Within GGA-PBEsol, SrZn2Ag3 in P6/mmm is found to have a density of states within about 0.2 eV of the Fermi energy of 0.294 states/eV per atom, a direction-averaged Drude plasma frequency of 6.317 eV, a basal-plane Drude plasma energy ħω_p of 5.365 eV, a c-axis Drude plasma frequency of 7.884 eV, a direction-averaged ρλ of 12.46 10⁻¹⁶ Ω m² and a basal-plane ρλ of 15.85 10⁻¹⁶ Ω m².
Sc3NiGa2Al3 in P-62m was studied in N12, where its density of states within about 0.2 eV of the Fermi energy equals 0.311 states/eV per atom.